transition-state theory on rev-vdW-DF2//r2SCAN+rVV10 predicts that tetrakis(dimethylamido)hafnium adsorbed on a full inhibitor layer of trimethoxy(propyl)silane (bound by Si(nPr)(OMe)3 + H* → SiC5H13O2* + CH4O; 2.8 per nm²), less one molecule per cell, on amorphous SiO2 surface with an OH density of 4.1 nm⁻² (cell footprint 1.45 nm²) (remark: not checked against measurements; one patch of a glass that a learned potential made; the slab has a lower form; with estimated vibrations) has a Arrhenius activation energy of molecular desorption (250 °C) of 0.63 eV, a log10 of the rate constant of molecular desorption in s⁻¹ (150 °C) of 11.5 and a log10 of the rate constant of molecular desorption in s⁻¹ (250 °C) of 13.0.